First-principles data

At the DFT-r2SCAN level, the recoil ejection of O from the surface of fluorinated rutile GeO2(110), with 5.6 terminal F and 5.6 bridging F per nm² (kick along the outward normal to the O atom, which has 3 O-Ge bonds to the surface and lies 1.85 Å below the highest atom, 1.07 nm² cell at 0 K) shows a mean length of its O-Ge bonds to the surface (before the kick) of 1.90 Å, a Bader charge of the kicked O (before the kick) of -1.19 e and a mean Bader charge of the Ge bonded to it (before the kick) of 2.45 e.